Calculated properties

| Formula | Case | Functional | Remark | Result |
|---|---|---|---|---|
| a-In-Ga-O (cation ratio In:Ga = 1:2) | O atom (bonded to 1 In and 2 Ga; 3.48 Å from the defect) at interstitial H (charge +1; as a hydroxyl; nearest metals Ga at 2.5 Å, Ga at 2.7 Å, Ga at 2.7 Å, In at 2.7 Å and Ga at 3.3 Å) | LAK on r²SCAN geometries | such values missed their lab check; a learned potential made the glass | ¹⁷O quadrupole coupling constant (C_Q) 4.88 MHz |
| amorphous In-Ga-Zn oxide (In:Ga:Zn = 2:1:3) | O atom (bonded to 4 Zn at 1.90 to 2.10 Å), defect-free, quenched sample 4 | LAK on r²SCAN geometries | such values missed their lab check; a learned potential made the glass | ¹⁷O quadrupole coupling constant (C_Q) 3.95 MHz |
| amorphous oxide with a metal composition of In:Ga:Zn = 4:1:1 | O atom (bonded to 2 In, 1 Ga and 1 Zn at 1.84 to 2.30 Å), quenched, defect-free, sample ID 6 | LAK on r²SCAN geometries | such values missed their lab check; a learned potential made the glass | ¹⁷O quadrupole coupling constant (C_Q) -2.66 MHz |
| a-In-Zn-O (cation ratio In:Zn = 2:1) | O atom (bonded to 3 In and 1 Zn; 2.83 Å from the defect) at interstitial H (charge -1; as H on metal; nearest metals In at 1.9 Å, In at 2.0 Å, Zn at 2.5 Å, Zn at 2.8 Å and In at 3.0 Å) | LAK on r²SCAN geometries | such values missed their lab check; a learned potential made the glass; usually not the lowest form at this charge | ¹⁷O quadrupole coupling constant (C_Q) -1.06 MHz |
| amorphous In-Ga-Zn oxide (In:Ga:Zn = 1:4:1) | O atom (bonded to 1 In and 2 Ga; 2.77 Å from the defect) at interstitial H (charge -1; as H on metal; nearest metals Ga at 1.5 Å, Ga at 2.6 Å, Ga at 2.6 Å, In at 2.9 Å and Zn at 3.2 Å) | LAK on r²SCAN geometries | such values missed their lab check; a learned potential made the glass; usually not the lowest form at this charge; includes a lasting rearrangement of the glass | ¹⁷O quadrupole coupling constant (C_Q) 3.28 MHz |
| a-In-Ga-O (cation ratio In:Ga = 1:1) | O atom (bonded to 3 In; 2.38 Å from the defect) at interstitial H (charge +1; as a hydroxyl; nearest metals In at 2.5 Å, Ga at 2.7 Å, In at 2.7 Å, In at 2.8 Å and Ga at 2.9 Å) | HSE06 on r²SCAN geometries | such values missed their lab check; a learned potential made the glass | ¹⁷O quadrupole coupling constant (C_Q) 4.49 MHz |
| a-In-Ga-O (cation ratio In:Ga = 3:1) | O atom (bonded to 2 In and 1 Ga at 1.81 to 2.18 Å), quenched, defect-free, sample ID 8 | r²SCAN with semicore states | such values missed their lab check; a learned potential made the glass | ¹⁷O quadrupole coupling constant (C_Q) 2.97 MHz |
| a-Ga-Zn-O (cation ratio Ga:Zn = 1:2) | O atom (bonded to 1 Ga and 3 Zn at 1.88 to 2.20 Å), quenched, defect-free, sample ID 3 | r²SCAN with semicore states | such values missed their lab check; a learned potential made the glass | ¹⁷O quadrupole coupling constant (C_Q) 2.86 MHz |
| amorphous In-Ga-Zn oxide (In:Ga:Zn = 3:1:2) | O atom (bonded to 2 In and 2 Zn; 3.90 Å from the defect) at interstitial H (charge +1; as a hydroxyl; nearest metals Ga at 2.3 Å, In at 2.7 Å, In at 2.7 Å, In at 2.9 Å and In at 2.9 Å) | HSE06 on r²SCAN geometries | such values missed their lab check; a learned potential made the glass; includes a lasting rearrangement of the glass | ¹⁷O quadrupole coupling constant (C_Q) 2.08 MHz |
| amorphous oxide with a metal composition of In:Ga:Zn = 3:2:1 | O atom (bonded to 2 In and 1 Ga; to 3 In and 1 Ga without the defect; 2.82 Å from the defect) at interstitial H (charge -1; as a hydroxyl; nearest metals Ga at 2.4 Å, In at 2.5 Å, In at 2.8 Å, In at 3.0 Å and In at 3.6 Å) | HSE06 on r²SCAN geometries | such values missed their lab check; a learned potential made the glass; it may ionize in a larger cell; metals trap two of the electrons, and in HSE06 such forms are almost never as stable as charge +1; the sign means little, as η is near 1 | ¹⁷O quadrupole coupling constant (C_Q) 3.07 MHz |
| a-In-Zn-O (cation ratio In:Zn = 5:1) | O atom (of a hydroxyl; neighbours Zn at 2.04 Å (which has 4 O), In at 2.25 Å (6 O), In at 2.37 Å (6 O); H at 0.969 Å; 0.97 Å from the defect) at interstitial H (charge +1; as a hydroxyl; nearest metals Zn at 2.3 Å, Zn at 2.3 Å, In at 2.5 Å, In at 2.6 Å and In at 2.7 Å) | HSE06 on r²SCAN geometries | such values missed their lab check; a learned potential made the glass | ¹⁷O quadrupole coupling constant (C_Q) -5.98 MHz; ηQ 0.30 |
| a-In-Zn-O (cation ratio In:Zn = 1:1) | O atom (bonded to 2 In and 1 Zn; 1.53 Å from the defect) at interstitial H (charge +1; as a hydroxyl; nearest metals In at 2.6 Å, Zn at 2.6 Å, In at 2.6 Å, In at 2.7 Å and In at 3.2 Å) | LAK on r²SCAN geometries | such values missed their lab check; a learned potential made the glass | ¹⁷O quadrupole coupling constant (C_Q) 2.68 MHz |
| amorphous Ga-Zn oxide (Ga:Zn = 2:1) | O atom (bonded to 3 Ga at 1.84 to 1.90 Å), defect-free, quenched sample 7 | r²SCAN with semicore states | such values missed their lab check; a learned potential made the glass | ¹⁷O quadrupole coupling constant (C_Q) 5.11 MHz |
| a-In-Zn-O (cation ratio In:Zn = 1:2) | O atom (bonded to 2 In and 2 Zn; 3.56 Å from the defect) at an O vacancy holding two H (charge 0; as two H on metals; the missing O was bonded to 1 In and 3 Zn; nearest metals Zn at 1.9 Å, Zn at 2.0 Å, In at 2.1 Å, Zn at 2.7 Å and Zn at 2.9 Å) | HSE06 on r²SCAN geometries | such values missed their lab check; a learned potential made the glass | ¹⁷O quadrupole coupling constant (C_Q) -2.41 MHz |
| amorphous Ga-Zn oxide (Ga:Zn = 5:1) | O atom (bonded to 3 Ga at 1.86 to 1.90 Å), defect-free, quenched sample 8 | r²SCAN with semicore states | such values missed their lab check; a learned potential made the glass | ¹⁷O quadrupole coupling constant (C_Q) 5.73 MHz |
| amorphous oxide with a metal composition of In:Ga:Zn = 3:1:1 | O atom (of a hydroxyl; neighbours In at 2.18 Å (which has 6 O), In at 2.23 Å (5 O), In at 2.32 Å (5 O); H at 0.998 Å; 1.0 Å from the defect) at interstitial H (charge +1; as a hydroxyl; nearest metals In at 2.6 Å, Ga at 2.7 Å, In at 2.7 Å, In at 2.9 Å and In at 3.0 Å) | DFT (r2SCAN) | such values missed their lab check; a learned potential made the glass | ¹⁷O quadrupole coupling constant (C_Q) -4.85 MHz; ηQ 0.62 |